Computed values

DFT (r2SCAN) predicts that Si-site Ga impurity at the basal 90° Shockley partial dislocation with C core in SiC (silicon carbide) (P63mc, No. 186) (4H polytype, Burgers vector 1/3⟨1-100⟩, line along ⟨11-20⟩, glide plane (0001), core structure: glide set, with the double-period reconstruction, one defect per 12.3 Å of line) has a d_NN(Ga) at the dislocation core, q = -1 of 2.01 Å, a Löwdin charge on Ga at the dislocation core in charge state -1 of 0.55 e, a core-centre distance of the minimum-energy site, charge -1 of 3.6 Å and a Voronoi excess volume, before segregation, of its most favourable core site at charge -1 of 6.5 %.